First-principles data

* Nb2V3Al (R-3m): DFT-PBEsol lowest zone-center optical phonon frequency (negative if imaginary) 141.1 cm^-1
* Ti3N4 (R-3m): DFT-PBEsol lowest zone-center optical phonon frequency (negative if imaginary) -45.82 cm^-1
* Sr2H4SeS3 (Cm), -2% strain applied along the [001] axis: HSE06+D3(BJ) lowest zone-center optical phonon frequency (negative if imaginary) 20.09 cm^-1
* TaNbRu (I4mm): PET-MAD-S 1.6 (machine-learned potential) lowest zone-center optical phonon frequency (negative if imaginary) 147.2 cm^-1